crystal	symmetry	system	functional	result
Ni4InAuZn2	Cmmm	-	EV93	mean density of states in a window of roughly ±0.4 eV centred on E<sub>F</sub> 0.507 states/eV per atom
Sn2Ge3Se4Te	Cm	(010) surface, 4.1 Å film	PBEsol	surface energy 0.26 J/m2
copper titanium indium selenide CuTi<sub>4</sub>InSe<sub>8</sub>	I-4m2, tetragonal	-	PBEsol+DMFT	largest local d moment surviving at long times in the paramagnet 0.508 μ_B; maximum instantaneous local moment of a d shell 1.585 μ_B
Ge4STe3	Cm	I substituting for Te (site 1 of 4), 1 in 12	WC	computed energy of the lowest unoccupied state relative to the highest occupied state 0.000 eV